Compound & Space group & System & Method & Result \\
\hline
YLuO3 & Pnma & +1.5% biaxial strain in the (001) plane & HISS & calculated band-gap energy 6.91 eV \\
Ba2SrMg2P4 & C2/m & - & PBEsol & bulk modulus B$_0$ 48 GPa \\